DFT results

A surface Ru atom (bonded to O and 9 Ru, and to Cl of the adsorbate; 1.1 Å below the adsorbate-free surface's top heavy atom) beside intact adsorbed TiCl4 on O-precovered Ru(0001) (0.25 ML, hcp sites, 2×2) (adsorption density 0.99 nm⁻²) was studied in r²SCAN on r²SCAN+rVV10 geometries (remark: partly dissociated, with a bond stretched by over 18%; at best metastable, as a reacted form is lower; a bond of the surface opens), where its Q_Bader of Ru (ground state) equals 0.30 e and its Ru Bader charge (core-hole state, incl. hole charge) equals -0.02 e.